Calculated properties

Task: estimate the r²SCAN result for Ge₃N₄ (P6₃/m) (β-Si₃N₄ type, [0001] tension, other stress components relaxed).
Answer: shortest Ge-N distance (among the unstrained crystal's neighbours, at the highest stress) 1.82 Å and longest Ge-N distance (among the unstrained crystal's neighbours, at the highest stress) 2.03 Å

Q: What does RPBE//rev-vdW-DF2 give for the reaction N2H4* → NH2NH* + H* on Mo(110) precovered with 1.7 C6H6 per nm² (1.75 nm² cell) (remark: any barrier to entering the layer is left out)?
A: The energy of the transition state relative to the gas-phase reactant is 0.18 eV.

Task: estimate the PBEsol ΔSCF on r²SCAN geometries result for a N–Cu defect pair (N_O–Cuᵢ) in monoclinic HfO₂ (charge 0, on the O site with 4 Hf at 2.14 to 2.25 Å, atom: Cu with 3 O at 1.90 to 2.40 Å, 1 N at 1.92 Å and 5 Hf at 2.56 to 2.83 Å, part of the defect) (remark: such values missed their lab check, which had only other elements).
Answer: core-level Cu 2p binding-energy shift (relative to Cu on Hf's site at charge -3) 3.02 eV

Q: What does r²SCAN give for an O atom (bonded to 2 Ga and 1 Zn; to 2 Ga and 2 Zn without the defect; 2.97 Å from the defect) at an O vacancy holding one H (charge -1; as H on metal; the missing O was bonded to 1 Ga and 3 Zn; nearest metals Ga at 1.7 Å, Zn at 1.9 Å, Zn at 2.1 Å, Zn at 2.3 Å and Ga at 3.5 Å) in amorphous Ga-Zn oxide (Ga:Zn = 1:2) (remark: such values missed their lab check; a learned potential made the glass; metals trap two of the electrons, and in HSE06 such forms are almost never as stable as charge +1)?
A: The quadrupole coupling C_Q of ¹⁷O is 3.87 MHz and the field-gradient asymmetry η is 0.78.

Q: What does optB88-vdW//rev-vdW-DF2 give for adsorbed CHCCHC → adsorbed CCHCC + adsorbed H on θ-CuAl₂(101) with Al/Cu termination (remark: not checked against measurements)?
A: The reaction energy (each species adsorbed separately) is 0.42 eV.

Task: estimate the LAK on r²SCAN geometries result for an O atom (bonded to 3 In and 1 Ga at 2.13 to 2.16 Å) in amorphous oxide with a metal composition of In:Ga:Zn = 2:3:1 (melt-quench model no. 6, without defects) (remark: such values missed their lab check; a learned potential made the glass).
Answer: quadrupole coupling C_Q of ¹⁷O 2.13 MHz

Task: estimate the r²SCAN on r²SCAN+rVV10 geometries result for an isolated (0001)-oriented La₂O₃ film with 6 cation layers, taken from the hexagonal P-3m1 structure (indexed on a 3.9 × 3.9 × 6.1 Å cell, 2×2 supercell, clean, 1 Sc substituting for La per 53 Å² cell in the outermost cation layer) (remark: the same calculation in r2SCAN+rVV10 missed its lab check; includes a lasting rearrangement of the host).
Answer: segregation energy from the film's middle (negative if favorable) 0.114 eV per Sc

Task: estimate the LAK on r²SCAN geometries result for an O atom (bonded to 1 In and 3 Zn; 3.26 Å from the defect) at an O vacancy holding one H (charge +1; as H on metal; the missing O was bonded to 4 Zn; nearest metals Zn at 1.9 Å, Zn at 2.0 Å, Zn at 2.0 Å, Zn at 3.0 Å and Zn at 3.5 Å) in a-In-Zn-O (cation ratio In:Zn = 1:3) (remark: such values missed their lab check; a learned potential made the glass).
Answer: quadrupole coupling C_Q of ¹⁷O 2.85 MHz

Q: What does r²SCAN+rVV10 give for the reaction Si-H* + InMe3 → Si-InMe2* + CH4 (ligand exchange on a hydrogen-ended surface) on Si₀.₅Ge₀.₅(100)(2×1)-H with all dimer atoms singly H-terminated (1.22 nm² simulation cell) (remark: not checked against measurements; one random arrangement of the alloy)?
A: The adsorption energy before reaction (negative if bound) is -0.53 eV, the reaction energy (from the separated reactants to the separated products) is -1.26 eV, the reaction energy (from the separated reactants to the adsorbed products, before desorption) is -1.43 eV and the desorption energy of the gaseous product is 0.17 eV.

Q: What does HSE06 give for Ru substitutional at the Te site of freestanding single-layer 2H-MoTe₂ (remark: such values missed their lab check)?
A: The transition level above valence band (+1/0) is 0.18 eV, the transition level below conduction band (+1/0) is 1.39 eV, the transition level relative to the vacuum level (+1/0) is -5.03 eV, the transition level above valence band (0/-1) is 0.94 eV, the transition level below conduction band (0/-1) is 0.63 eV and the transition level relative to the vacuum level (0/-1) is -4.28 eV.

Task: estimate the PBEsol on HSE06 geometries result for an Os atom occupying a Mg lattice site in magnesium oxide (MgO) (charge -1, spin 1/2, about D4h symmetry, nucleus: Mg with 6 O at 2.08 to 2.13 Å, 2.94 Å from the atom with the most spin, mean of 4 alike).
Answer: quadrupole coupling eQVzz/h of ²⁵Mg -0.89 MHz and net spin on the atom (in its Voronoi cell) 0.002 electrons

Q: What does r²SCAN+rVV10//rev-vdW-DF2 give for AlH3(N(CH3)3) adsorbed on Al/Cu-terminated η2-CuAl(001) (axes b < c < a) (remark: the same calculation in rev-vdW-DF2 missed its lab check on binding energies)?
A: The harmonic free energy of adsorption at 10 Pa (200 °C) is -1.07 eV, the harmonic free energy of adsorption at 10 Pa (300 °C) is -0.79 eV and the harmonic free energy of adsorption at 10 Pa (400 °C) is -0.51 eV.

Q: What does ωB97M-V//r²SCAN+rVV10 give for the ligand transfer F* + BCl3 → Cl* + BFCl2, which hands Cl to a top Sn atom (originally bonded to 6 F; already with 2 Cl in place of as many F) on SnF4(001) (1.65 nm² cell) (remark: not checked against measurements; a state may be metastable)?
A: The reaction energy (from the separated reactants to the separated products, in the surface's lowest form found) is -0.40 eV.

Q: What does r²SCAN-D4//ωB97X-D3(BJ) give for the gas-phase dissociative electron attachment e⁻ + Si(OMe)3(dmae) → Si(OMe)3 + dmae⁻ (dmae: 2-dimethylaminoethoxo) (remark: not checked against measurements)?
A: The thermochemical threshold energy at 0 K is 3.28 eV.

Q: What does HSE06-D3(BJ)//r²SCAN+rVV10 give for the reaction Zn-O-H* + LaCp3 → Zn-O-La(C5H5)2* + CpH (next cycle's ligand exchange; following O-H* + ZnMe2 → O-ZnMe* + CH4 and then O-ZnMe* + H2O → O-Zn(OH)* + CH4; the grafted Zn is bonded to one O and one OH of the surface) on α-cristobalite SiO2(101) with 4.9 single silanols per nm² (1.63 nm² cell) (remark: not checked against measurements; other bonds change too)?
A: The reaction energy (from the separated reactants to the separated products) is -1.11 eV, the reaction energy (from the separated reactants to the adsorbed products, before desorption) is -1.82 eV and the desorption energy of the gaseous product is 0.71 eV.

Task: estimate the HSE06 at r²SCAN's lattice result for an As–Be defect pair (As_N–Be_Ga) in gallium nitride (GaN) (charge +1, Cs symmetry, local vibrational mode: the 2nd highest of 7) (remark: the structure may be metastable in r2SCAN; the structure changed as it relaxed; may lie within the host's longitudinal optical band).
Answer: harmonic wavenumber 774 cm-1

Task: estimate the PBEsol on r²SCAN geometries result for the recoil ejection of CuCl from the surface of initially adsorbate-free Cu(100) slab with Cl added at an areal density of 1.0 nm⁻² (kick along the outward normal to the group CuCl as a whole with ligands that it shared with its neighbours, which has 8 Cu-Cu and 3 Cl-Cu bonds to the surface and whose Cu lies 1.67 Å below the highest atom, 1.01 nm² cell at 0 K) (remark: the same calculation in r2SCAN missed its lab check on differences between elements' cohesive energies).
Answer: frozen-atom removal energy (to take neutral CuCl far away with every atom frozen) 5.32 eV

Task: estimate the r²SCAN on HSE06 geometries result for a Hf–Si defect pair (Hf_Al–Si_Al) in aluminum nitride (AlN) (charge -1, spin 1/2, about Cs symmetry, nucleus: N with 3 Al at 1.86 to 1.89 Å and 1 Hf at 2.11 Å, 2.11 Å from the atom with the most spin, mean of 2 alike).
Answer: quadrupole coupling eQVzz/h of ¹⁴N -0.88 MHz and net spin on the atom (in its Voronoi cell) 0.043 electrons

Task: estimate the HSE06 on r²SCAN geometries result for an O atom (neighbours Ga at 1.91 Å (which has 4 O), In at 2.05 Å (4 O), In at 2.19 Å (5 O); 3.4 Å from the defect) at an O vacancy with one H 3.4 Å away (charge 0; as H on metal; the missing O was bonded to 3 In and 1 Ga; the metals nearest to the vacant site are In at 1.6 Å, Ga at 2.2 Å, In at 2.3 Å, In at 3.3 Å and Ga at 3.6 Å) in amorphous In-Ga oxide (In:Ga = 1:1) (remark: a learned potential made the glass; this form is never the stable one in HSE06).
Answer: net s spin on the atom (in its PAW sphere) 0.005 electrons and net p spin on the atom (in its PAW sphere) 0.056 electrons

Task: estimate the rev-vdW-DF2 result for the band of the Si-H stretch of SiH bonded to two Ge and Si (one mode per cell) at the reacting site before the step Cl* + H* → HCl(g) (at neighbouring atoms of two dimers in one row (Si-Cl and Si-H)) on otherwise clean Si0.25Ge0.75(001)-2×1 (slab model with a cell area of 2.5 nm²).
Answer: mean length of the stretching bonds 1.503 Å

Task: estimate the LAK on r²SCAN geometries result for an O atom (bonded to 2 Ga and 1 Zn; 3.06 Å from the defect) at interstitial H (charge -1; as a hydroxyl; nearest metals Ga at 2.4 Å, Zn at 2.5 Å, Zn at 2.7 Å, Ga at 3.2 Å and Ga at 3.2 Å) in a-Ga-Zn-O (cation ratio Ga:Zn = 2:1) (remark: such values missed their lab check; a learned potential made the glass; metals trap two of the electrons).
Answer: quadrupole coupling C_Q of ¹⁷O 4.19 MHz

Task: estimate the r²SCAN result for an extra O atom in amorphous W39Si23N38 (mean over cells, without zero-point energy) (remark: not checked against measurements; a most stable site has a host atom moved to another place, and a lower one may have been missed; a site's energy may be too low, if the glass itself settled; a cell of the glass isn't fully settled; a learned potential made the glass).
Answer: solution energy at the most stable site (per atom, from triplet O2 gas) -3.89 eV

Task: estimate the r²SCAN molecular dynamics result for the N recoil in BN (hexagonal BN structure, atom with 3 B neighbours, 192 atoms at 0 K, lattice from r2SCAN+rVV10, recoil direction [0.76 -1 0.24 -0.22] (24° from a bond), passing 0.6 Å from the B atom 1.3 Å along the path, one run with a 32.6 eV recoil).
Answer: potential energy over the perfect crystal's (at 26.29 fs) 21.36 eV, potential energy over the perfect crystal's (at 38.71 fs) 21.62 eV, potential energy over the perfect crystal's (at 57.81 fs) 21.33 eV, potential energy over the perfect crystal's (at 88.84 fs) 19.68 eV, potential energy over the perfect crystal's (at 131.97 fs) 18.09 eV and potential energy over the perfect crystal's (at 196.59 fs) 14.89 eV

Q: What does transition-state theory on HSE06-D3(BJ)//r²SCAN+rVV10 with a CCSD(T) cluster correction give for the etch step (*Si)2(*SiH)Si• + HCl(g) → (*Si)2(*SiH)SiCl + H(g) (the dangling bond taking Cl from HCl) on H-Si(100) surface (2×1, 1 H on each dimer atom) (lateral cell size: 1.18 nm²) (remark: this method missed its lab check on barriers; semilocal DFT tends to lower or remove radicals' barriers)?
A: The log10 of the rate of crossing the barrier in s⁻¹ (from the gas at 1 Torr, per free site, 25 °C) is -9.2, the log10 of the rate of crossing the barrier in s⁻¹ (from the gas at 1 Torr, per free site, 250 °C) is -3.5, the log10 of the rate of crossing the barrier in s⁻¹ (from the gas at 1 Torr, per free site, 600 °C) is -0.3, the log10 of the rate constant of crossing the barrier in s⁻¹ (from the adsorbed state, 25 °C) is -2.6 and the log10 of the rate constant of crossing the barrier in s⁻¹ (from the adsorbed state, 250 °C) is 4.1.

Task: estimate the r²SCAN result for an O atom (bonded to 1 Ga and 2 Zn; 2.21 Å from the defect) at an O vacancy holding two H (charge +2; as one H on metal and a hydroxyl; the missing O was bonded to 2 Ga and 1 Zn; nearest metals Ga at 1.7 Å, Zn at 2.0 Å, Ga at 2.9 Å, Zn at 3.0 Å and Ga at 3.3 Å) in amorphous Ga-Zn oxide (Ga:Zn = 1:5) (remark: not checked against measurements; a learned potential made the glass; without the cell's charged background, about 0.2 eV higher per unit of positive charge; with the core hole its sign may differ).
Answer: initial-state O 1s binding-energy shift (relative to its element's mean in the defect-free film) -0.08 eV and initial-state O 1s binding-energy shift (relative to the same atom without the defect) 0.28 eV

Task: estimate the r²SCAN result for a Zr–vacancy defect pair (Zr_La–V_O) in A-La₂O₃ (charge state +3, at the O site coordinated by 4 La at 2.37–2.45 Å) (remark: such values missed their lab check).
Answer: initial-state O 1s binding-energy shift from the perfect crystal (mean over 3 atoms 1.9 Å from the defect's centre) 0.49 eV, initial-state O 1s binding-energy shift from the perfect crystal (mean over 3 atoms 3.1 Å from the defect's centre) 0.57 eV and initial-state O 1s binding-energy shift from the perfect crystal (mean over 3 atoms 3.9 Å from the defect's centre) 0.41 eV

Q: What does LAK with a full core hole on r²SCAN geometries give for an O atom (neighbours Ga at 1.85 Å (which has 4 O), Ga at 1.90 Å (5 O), Ga at 2.05 Å (5 O)) in amorphous oxide with a metal composition of In:Ga:Zn = 1:2:1 (sample 8, generated by quenching, no defect introduced, smeared by 1 eV, energy axis anchored to the peak position measured for ZnO) (remark: not checked against measurements; a learned potential made the glass)?
A: The peak cross-section of the O K-edge absorption (1st of 3 peaks) is 1.08 Mb, the peak cross-section of the O K-edge absorption (2nd of 3 peaks) is 0.71 Mb and the peak cross-section of the O K-edge absorption (3rd of 3 peaks) is 0.41 Mb.

Task: estimate the r²SCAN on HSE06 geometries result for an O–Zn defect pair (O_P–Zn_Ga) in gallium phosphide (GaP) (charge -1, spin 1/2, about Cs symmetry, nucleus: Ga with 4 P at 2.35 to 2.37 Å, 3.92 Å from the atom with the most spin, mean of 2 alike) (remark: this charge is never the stable one).
Answer: net spin on the atom (in its Voronoi cell) 0.026 electrons

Task: estimate the optB88-vdW//rev-vdW-DF2 result for the reaction Zr(CH3O)(MeCp)2* → Zr(MeCp)2* + CH3O* on Si-terminated ZrSi2(021) (axes c < a < b) (remark: this method puts whole depositions too far uphill).
Answer: reaction energy (each species adsorbed separately) -0.52 eV

Task: estimate the ωB97M-V//ωB97X-D3(BJ) result for gaseous Mo(acac)3 (name: tris(acetylacetonato)molybdenum) (remark: spin-contaminated).
Answer: change in the anion's energy on relaxing from the neutral's geometry -0.10 eV

Q: What does HSE06 give for H interstitial near the o-HfO₂(100)/a-SiO₂ interface (1.8 Å into the amorphous SiO2 from interface 1, bonded to 1 O at charge +1, bonded to 1 Si at charge -1, Fermi level at the VBM of orthorhombic HfO2, against H2 molecules) (remark: one site in one model; the H stays a proton, with its electrons on the stack's own atoms; not checked against measurements)?
A: The formation energy (charge 0) is 1.75 eV.

Task: estimate the HSE06 on r²SCAN geometries result for the nearest metal to an H on metal at an O vacancy holding one H (charge -1; with two electrons trapped on metals) in amorphous In-Ga-Zn oxide (In:Ga:Zn = 2:1:2) (remark: such values missed their lab check, which had only other elements; a learned potential made the glass; most sites may ionize in a larger cell; some sites aren't minima in HSE06; some sites include a lasting rearrangement of the glass; most sites are probably less stable than at charge +1).
Answer: size of the quadrupole coupling C_Q of ¹¹⁵In (mean over 10 sites where that is In) 287 MHz, size of the quadrupole coupling C_Q of ¹¹⁵In (lowest of 10 sites where that is In) 164 MHz, size of the quadrupole coupling C_Q of ¹¹⁵In (highest of 10 sites where that is In) 523 MHz, scatter (1σ) of the size of the quadrupole coupling C_Q of ¹¹⁵In (over 10 sites where that is In) 116 MHz, size of the quadrupole coupling C_Q of ¹¹⁵In (mean over the 3 sites where it's bonded to 4 O and 1 H) 333 MHz and size of the quadrupole coupling C_Q of ¹¹⁵In (mean over the 7 sites where it's bonded to 5 O and 1 H) 267 MHz